Compound; Symmetry; Case; Method; Remark; ΔE_sub [eV]
tetragonal MnNi6Ga; P4/mmm; substitutional Fe on the Ni site (FeNi) (next to 4 Mn and 8 Ni), 1 of 24 replaced; GGA-PBEsol; -; 0.4
Sc2IrCu; Fm-3m; W substituting for Sc, 1 in 16; r²SCAN; -; 2.4
cubic Sr3Ta4O12; Im-3; substitutional Zr on the Sr site (ZrSr), 1 of 6 replaced; r2SCAN+SOC; doubtful: it includes the strain energy of another functional's geometry; 4.5
Cu2B2S3Se; C2; Te substituting for S (site 2 of 2), 1 in 12; DFT-LDA; doubtful: it includes the strain energy of another functional's geometry; 2.1